r2SCAN+rVV10 gives Cu2ZnGeTe4 [I-4, No. 82] a bulk elastic modulus of 57 GPa.

optB86b-vdW gives TiBi2H [R3m, No. 160] a net magnetic moment μ of 0.00 μB per atom.